Computed values

Within r2SCAN+rVV10, hexagonal ordered W$_{0.5}$Mo$_{0.5}$STe [P$\bar{6}$m2] (+2.25% shear strain between [11-20] and [0001]) (remark: without LO-TO splitting) is found to have a top optical phonon of 413 cm-1.
A freestanding sheet of WSeTe was studied in DFT (PBEsol), where its mean distance to the nearest neighbour equals 2.591 Å, its height between the outermost atoms equals 3.489 Å, its lattice constant a equals 3.378 Å and its mean distance from the W site to its 6 nearest neighbours equals 2.618 Å.